Computed values

| crystal | symmetry | case | theory | lattice parameter a [angstrom] | mass per unit volume [g cm⁻³] | average nearest-neighbour interatomic distance [angstrom] | distance from oxygen to the closest atom in its first coordination shell [angstrom] | longest O bond length in the first coordination shell [angstrom] | relative volume change [%] |
|---|---|---|---|---|---|---|---|---|---|
| ScGe2TaO6 | Fm-3m | at 3 GPa | r2SCAN | 7.973 | 6.123 | 2.136 | 1.956 | 2.031 | -1.631 |